VLaN<sub>2</sub> [P4/mmm]; HISS; density of states N(E) averaged over approximately E<sub>F</sub> ± 0.4 eV: 0.129 states/eV per atom
Cu<sub>2</sub>MgCa [P4/mmm]; PBEsol; density of states N(E) averaged over approximately E<sub>F</sub> ± 0.4 eV: 0.435 states/eV per atom
rock-salt CdSe; SCAN; density of states N(E) averaged over approximately E<sub>F</sub> ± 0.4 eV: 0.280 states/eV per atom
CdTi<sub>2</sub> [I4/mmm]; mBEEF; density of states N(E) averaged over approximately E<sub>F</sub> ± 0.4 eV: 0.715 states/eV per atom
WAl5 [P6322]; mBEEF; density of states N(E) averaged over approximately E<sub>F</sub> ± 0.4 eV: 0.176 states/eV per atom
theta-TaN [P-6m2]; r2SCAN; density of states N(E) averaged over approximately E<sub>F</sub> ± 0.4 eV: 0.040 states/eV per atom
AuTaZr<sub>2</sub> [P4/mmm]; r2SCAN; density of states N(E) averaged over approximately E<sub>F</sub> ± 0.4 eV: 0.967 states/eV per atom
Ag2AsPSe2 [P21/m], 1 + 1 superlattice; TASK (remark: doubtful: the average over energy may be far from the value at the Fermi level itself, and can even change the other way); density of states N(E) averaged over approximately E<sub>F</sub> ± 0.4 eV: 0.140 states/eV per atom
CoIr<sub>2</sub>Mn [P4/mmm]; r2SCAN+rVV10 (remark: doubtful); density of states N(E) averaged over approximately E<sub>F</sub> ± 0.4 eV: 0.768 states/eV per atom; DOS spin polarization near E<sub>F</sub>: 39.17 %; G<sub>H</sub>: 131.9 GPa; Hill-averaged Young's modulus: 332.8 GPa; C<sub>11</sub>: 357.3 GPa; C<sub>12</sub>: 127.0 GPa
Ir<sub>5</sub>Pd<sub>5</sub>Ta<sub>2</sub> [P2/c], 2/2 SL; PBEsol; density of states N(E) averaged over approximately E<sub>F</sub> ± 0.4 eV: 0.729 states/eV per atom
SnNi<sub>2</sub>Co<sub>2</sub>U [Imm2], 1/1 SL; r2SCAN; density of states N(E) averaged over approximately E<sub>F</sub> ± 0.4 eV: 1.391 states/eV per atom
CrMoP2 [P-6m2], 4 + 4 superlattice; r2SCAN; density of states N(E) averaged over approximately E<sub>F</sub> ± 0.4 eV: 0.488 states/eV per atom
PuGaSn [P6/mmm], 1 + 1 superlattice; PBEsol+SOC; density of states N(E) averaged over approximately E<sub>F</sub> ± 0.4 eV: 1.629 states/eV per atom; max. atomic spin moment m<sub>s</sub>: 4.916 μB; largest magnitude of the atomic orbital moment μ<sub>L</sub>: 2.324 μB
Ag<sub>2</sub>AuPt [R-3m], 1/1 SL; PBEsol; density of states N(E) averaged over approximately E<sub>F</sub> ± 0.4 eV: 0.333 states/eV per atom
TaSeS [R3m], 1/1 SL; rev-vdW-DF2; density of states N(E) averaged over approximately E<sub>F</sub> ± 0.4 eV: 0.489 states/eV per atom
MgHf2 [R-3m]; MS-B86bl; density of states N(E) averaged over approximately E<sub>F</sub> ± 0.4 eV: 0.630 states/eV per atom
V<sub>5</sub>Nb<sub>5</sub>Ta<sub>2</sub> [P2/m], 1/1 SL; SOGGA; density of states N(E) averaged over approximately E<sub>F</sub> ± 0.4 eV: 1.471 states/eV per atom
NpAlGa [P6/mmm], 1 + 1 superlattice; LDA; density of states N(E) averaged over approximately E<sub>F</sub> ± 0.4 eV: 1.765 states/eV per atom; DOS spin polarization near E<sub>F</sub>: 28.89 %; max. atomic spin moment m<sub>s</sub>: 3.226 μB
Ga<sub>2</sub>CoIr<sub>2</sub>FeMn<sub>2</sub> [P-4m2]; HISS (remark: doubtful: the cell's symmetry or starting geometry may have kept it from a lower structure); density of states N(E) averaged over approximately E<sub>F</sub> ± 0.4 eV: 0.300 states/eV per atom; DOS spin polarization near E<sub>F</sub>: -11.81 %
RhIrV<sub>2</sub> [Cmmm], 1/1 SL; r2SCAN; density of states N(E) averaged over approximately E<sub>F</sub> ± 0.4 eV: 0.677 states/eV per atom
Re<sub>2</sub>VNbB<sub>4</sub> [Amm2]; r2SCAN-L; density of states N(E) averaged over approximately E<sub>F</sub> ± 0.4 eV: 0.432 states/eV per atom
AgYMg<sub>2</sub> [F-43m]; r2SCAN; density of states N(E) averaged over approximately E<sub>F</sub> ± 0.4 eV: 0.560 states/eV per atom
HgCuZn<sub>6</sub>Mn<sub>2</sub>Zr<sub>2</sub> [R3m], 1/1 SL; HSE06; density of states N(E) averaged over approximately E<sub>F</sub> ± 0.4 eV: 0.455 states/eV per atom; DOS spin polarization near E<sub>F</sub>: -62.00 %; max. atomic spin moment m<sub>s</sub>: 3.943 μB
TmCsO<sub>2</sub> [R-3m]; PBEsol; density of states N(E) averaged over approximately E<sub>F</sub> ± 0.4 eV: 1.407 states/eV per atom; DOS spin polarization near E<sub>F</sub>: -99.73 %; max. atomic spin moment m<sub>s</sub>: 1.770 μB